First-principles data

gaseous SnMe2(vinyl), name: dimethyl(vinyl)tin by r2SCAN-D4//ωB97X-D3(BJ) (remark: not checked against measurements) => vertical ionization energy 7.14 eV, adiabatic IE 6.36 eV, vertical electron affinity 0.98 eV, AEA 1.63 eV, vertical detachment energy of the anion 2.07 eV
gaseous CMe2, name: dimethylcarbon by ωB97M-V//ωB97X-D3(BJ) (remark: not checked against measurements; a ground state's spin is unsure) => vertical ionization energy 8.32 eV, adiabatic IE 7.54 eV
gaseous SbHBr, name: bromohydridoantimony by r2SCAN-D4//ωB97X-D3(BJ) (remark: not checked against measurements) => vertical ionization energy 8.44 eV, adiabatic IE 8.41 eV, vertical electron affinity 1.45 eV, AEA 1.60 eV, vertical detachment energy of the anion 1.63 eV
gaseous BF3(OH2), name: aquatrifluoroboron by CCSD(T)//ωB97X-D3(BJ) (remark: not checked against measurements) => vertical ionization energy 14.61 eV, IE_ad (cation made up of loosely associated fragments) 12.18 eV, adiabatic EA (anion relaxes to weakly associated fragments) 0.11 eV
gaseous GeO(OH)2, name: dihydroxooxogermanium by B2GP-PLYP-D3(BJ)//ωB97X-D3(BJ) (remark: not checked against measurements) => vertical ionization energy 10.75 eV, adiabatic IE 10.30 eV, vertical electron affinity 0.33 eV, AEA 1.39 eV, vertical detachment energy of the anion 2.67 eV
gaseous AlH3(py), name: trihydrido(pyridine)aluminium by ωB97M-V//ωB97X-D3(BJ) (remark: not checked against measurements) => vertical ionization energy 9.47 eV, adiabatic IE 8.33 eV, vertical electron affinity 0.38 eV, AEA 0.82 eV, vertical detachment energy of the anion 1.08 eV
gaseous SiCl3(dmp), name: trichloro(3-dimethylaminopropyl)silane by ωB97M-V//ωB97X-D3(BJ) (remark: not checked against measurements) => vertical ionization energy 8.62 eV, adiabatic IE 7.74 eV, AEA 0.28 eV, vertical detachment energy of the anion 2.20 eV
gaseous SiH2(nBu), name: butyldihydridosilicon by ωB97M-V//ωB97X-D3(BJ) (remark: not checked against measurements) => vertical ionization energy 7.74 eV, adiabatic IE 6.52 eV, vertical electron affinity 0.66 eV, vertical detachment energy of the anion 1.76 eV
gaseous InCl2(StBu), name: (tert-butanethiolato)dichloroindium by PBE0-D3(BJ)//ωB97X-D3(BJ) (remark: not checked against measurements) => vertical ionization energy 9.26 eV, adiabatic IE 8.79 eV, vertical electron affinity 0.66 eV, AEA 1.93 eV, vertical detachment energy of the anion 3.01 eV
gaseous MnMe2, name: dimethylmanganese by r2SCAN-D4//ωB97X-D3(BJ) => vertical ionization energy 8.31 eV
gaseous B2H6, name: diborane by ωB97M-V//ωB97X-D3(BJ) => vertical ionization energy 12.01 eV, adiabatic IE 11.09 eV
gaseous SnClI, name: chloroiodotin by PBE0-D3(BJ)//ωB97X-D3(BJ) (remark: not checked against measurements) => vertical ionization energy 9.27 eV, adiabatic IE 9.12 eV, AEA 1.78 eV
gaseous C2F5CH2OH, name: 2,2,3,3,3-pentafluoro-1-propanol by PBE0-D3(BJ)//ωB97X-D3(BJ) => vertical ionization energy 11.29 eV, adiabatic IE 10.64 eV
gaseous HfCl(NH2)2, name: diamidochlorohafnium by r2SCAN-D4//ωB97X-D3(BJ) (remark: not checked against measurements) => vertical ionization energy 6.70 eV, adiabatic IE 6.47 eV, vertical electron affinity 0.27 eV, AEA 0.39 eV, vertical detachment energy of the anion 0.53 eV
gaseous GeClBr2, name: dibromochlorogermyl radical by ωB97M-V//ωB97X-D3(BJ) (remark: not checked against measurements) => vertical ionization energy 9.27 eV, adiabatic IE 8.24 eV, vertical electron affinity 2.98 eV, AEA 3.87 eV, vertical detachment energy of the anion 4.41 eV
gaseous n-C3F7I, name: heptafluoro-1-iodopropane by B2GP-PLYP-D3(BJ)//ωB97X-D3(BJ) => vertical ionization energy 10.35 eV, adiabatic IE 10.05 eV
gaseous WCl3(NH2), name: amidotrichlorotungsten by ωB97M-V//ωB97X-D3(BJ) (remark: not checked against measurements) => vertical ionization energy 7.88 eV, adiabatic IE 7.47 eV, vertical electron affinity 1.16 eV, AEA 2.01 eV, vertical detachment energy of the anion 2.83 eV
gaseous GaH3(SMe2), name: (dimethyl sulfide)trihydridogallium by ωB97M-V//ωB97X-D3(BJ) (remark: not checked against measurements) => vertical ionization energy 9.86 eV
gaseous WFCl, name: chlorofluorotungsten by ωB97M-V//ωB97X-D3(BJ) (remark: not checked against measurements; includes a large, rough spin-orbit shift; a ground state's spin is unsure) => vertical ionization energy 8.61 eV
gaseous Hf(NEt2)4, name: tetrakis(diethylamido)hafnium by B2GP-PLYP-D3(BJ)//ωB97X-D3(BJ) (remark: not checked against measurements) => vertical ionization energy 7.15 eV, adiabatic IE 6.71 eV
gaseous Co(MeCp)H, name: hydrido(methylcyclopentadienyl)cobalt by B2GP-PLYP-D3(BJ)//ωB97X-D3(BJ) (remark: not checked against measurements) => vertical ionization energy 8.29 eV, adiabatic ionisation potential (AIP) for forming the rearranged cation 6.98 eV, vertical electron affinity 1.20 eV, AEA 1.39 eV, vertical detachment energy of the anion 1.39 eV
gaseous PbI3, name: lead triiodide by PBE0-D3(BJ)//ωB97X-D3(BJ) (remark: not checked against measurements) => vertical ionization energy 8.42 eV, adiabatic ionisation potential (AIP) for forming the rearranged cation 7.81 eV, AEA 4.17 eV
gaseous BMe2(OiPr), name: isopropoxydimethylborane by r2SCAN-D4//ωB97X-D3(BJ) (remark: not checked against measurements) => vertical ionization energy 9.61 eV, adiabatic IE 8.99 eV
gaseous Fe(CO)3(NMe3), name: tricarbonyl(trimethylamine)iron by B2GP-PLYP-D3(BJ)//ωB97X-D3(BJ) (remark: not checked against measurements; spin-contaminated) => vertical ionization energy 6.59 eV, vertical electron affinity -0.31 eV, AEA 0.40 eV, vertical detachment energy of the anion 0.75 eV